First-principles data

Task: estimate the r2SCAN+rVV10 result for initially clean Al(100) after adsorption of 9.4 Br atoms per nm² (surface unit cell of 1.27 nm²) (remark: a rebuilt layer, which a real surface needn't reach; from a provisional projection).
Answer: mean ICOHP of the intact back bonds to Al before the modification (surface Al bonded to 1 Br of the added atoms) -1.96 eV and mean ICOHP of the intact back bonds to Al after the modification (surface Al bonded to 1 Br of the added atoms) -2.17 eV

Q: What does r2SCAN give for cleavage through a sheet of interstitial N in the (100) plane of Mo [Im-3m] (Γ_N = 2.52 nm⁻² (1 per 4 primitive 2D cells), cell charge q = 0, cut between atomic planes spaced by 1.58 Å, post-cleavage state with N on the geometry-optimized surface) (remark: r2SCAN probably overstates the clean faces' magnetism)?
A: The work function (of the face with N) is 3.8 eV.

Task: estimate the G0W0@ωB97X-D3(BJ)//ωB97X-D3(BJ) result for gaseous PbF4 (name: lead tetrafluoride) (remark: not checked against measurements).
Answer: binding energy of occupied level 2 (counted from the highest, with levels of like energy grouped) 15.7 eV, binding energy of occupied level 3 (counted from the highest, with levels of like energy grouped) 16.7 eV, binding energy of occupied level 4 (counted from the highest, with levels of like energy grouped) 20.1 eV and binding energy of occupied level 5 (counted from the highest, with levels of like energy grouped) 36.6 eV

Q: What does r2SCAN ΔSCF on r2SCAN+rVV10 geometries give for a surface Cu atom (bonded to O, and to N of the adsorbate; 0.3 Å below the adsorbate-free surface's top heavy atom) beside intact adsorbed SiMe2(NMe2)2 on Cu2O(111) (clean surface) (coverage 0.81 × 10¹⁴ cm⁻²) (remark: its lab check passed, but had no case like this; another termination may be more stable; the surface is metastable, as it has a lower form; less sure for a transition metal in a compound)?
A: The core-level Cu 2p3/2 binding-energy shift (relative to the substrate's own line) is 0.34 eV, the initial-state part of the Cu 2p3/2 shift (relative to the substrate's own line) is -0.18 eV and the final-state (screening) part of the Cu 2p3/2 shift (relative to the substrate's own line) is 0.52 eV.